DFT results

Task: estimate the LDA result for MgInP2C2 (Pmm2) (remark: doubtful).
Answer: density of states within about 0.2 eV of the Fermi level 0.293 states/eV per atom

Task: estimate the MACE-MPA-0+D3(BJ) (machine-learned potential) result for In2Ga2Se3Te (#156).
Answer: lowest optical phonon at the zone centre (negative if imaginary) 21.18 cm⁻¹

Task: estimate the r2SCAN+rVV10 result for PtPd2Ni3Si3 (#6) (remark: doubtful: it includes the strain energy of another functional's geometry).
Answer: formation energy -0.57 eV/atom

Q: What does r2SCAN give for Cr5FeSe3Te3 (#156)?
A: The density of states within about 0.4 eV of the Fermi level is 0.596 states/eV per atom, the spin polarisation near the Fermi level is 9.75 % and the largest spin moment on one atom is 3.813 μB.